DFT results

Formula; Space group; Functional; Result
K3Ce3ThSe8; R-3m; r2SCAN+rVV10; electron effective mass in the ab plane 12 m0
Cr2O2BrF; Pmm2; r2SCAN+U+rVV10; "effective mass of electrons along the crystallographic b axis 1.1 m0; electron effective mass along a 2.4 m0; electron effective mass along the c axis 9.0 m0"
Li2TiS3; C2/m; DFT-r2SCAN; "conduction-band effective mass along the bc-plane normal 0.92 m0; effective mass of electrons along the crystallographic b axis 1.5 m0; electron effective mass along the c axis 1.6 m0"
CsKAu2; Amm2; DFT-r2SCAN; "electron effective mass along the c axis 0.23 m0; electron effective mass along a 0.25 m0; effective mass of electrons along the crystallographic b axis 0.44 m0"